Simulation summary

When the (010) surface plane of alpha-tin monosulfide in Pnma (4.0 Å thick film) is calculated with GGA-PBE, the calculated energy band gap is 1.24 eV. Measurements on bulk SnS (Pnma) find a band gap of 1.08 eV (300 K, optical absorption).

When Sb substituting for W (site 2 of 2) in NbW2MoSe8 in P3m1 (1 in 8) is calculated with GGA-PBEsol (remark: doubtful: it includes the strain energy of another functional's geometry), the substitutional energy is 4.48 eV.